PtAl2 in Fm-3m, I migration by the interstitial mechanism, at rest I takes a site of Pt and pushes that atom out, at the highest saddle for diffusion in three dimensions, I next to 4 Pt and 4 Al, host Al displaced off the lattice sites by r2SCAN meta-GGA → shortest iodine-platinum distance 2.62 angstrom, shortest iodine-aluminum distance 3.06 angstrom, off-center displacement of I from the vacancy at the nearest ideal Al site 1.55 angstrom, I hop length 1.63 angstrom